Computed values

Task: estimate the r2SCAN result for Mg4Pd2Ag (R-3m).
Answer: d$_{NN}$(Mg–Pd) 2.67 Å and d$_{NN}$(Mg–Ag) 2.80 Å

Q: What does r²SCAN+U give for Mn$_3$OF$_5$ (No. 2)?
A: The d$_{NN}$(Mn–O) is 1.89 Å and the d$_{NN}$(Mn–F) is 2.03 Å.